Simulation summary

With hybrid DFT (HSE06), we obtain for a nitrogen substitutional on oxygen complexed with a nitrogen substitutional on oxygen in ferroelectric orthorhombic HfO₂ (charge +3, spin 1/2, on the O site with 3 Hf at a mean 2.10 Å and the O site with 4 Hf at a mean 2.18 Å, about C1 symmetry, nucleus: O with 4 Hf at 2.14 to 2.28 Å, 4.39 Å from the atom with the most spin) (remark: the electron may be partly the host's own) an oxygen-17 hyperfine interaction tensor eigenvalue closest to zero of -1.51 MHz, a principal component of A(¹⁷O) with the second-largest magnitude of -1.58 MHz, a largest-magnitude principal value of the ¹⁷O hyperfine tensor of -5.44 MHz and a core contribution to the ¹⁷O Fermi contact term of 0.98 MHz.
Calculations on the band of the Si-O stretch of OH bonded to Hf and Si (one mode per cell) at the reacting site after the step O-H* + Hf(NEtMe)4 → O-Hf(NEtMe)3* + HNEtMe on alpha-cristobalite SiO₂ (101) surface carrying 4.9 × 10¹⁴ single silanols/cm² (1.6 nm² surface cell) with rev-vdW-DF2 (remark: not checked against measurements; the product may have lower forms) yield a per-cell infrared absorption intensity for light polarized normal to the surface of 37 km/mol.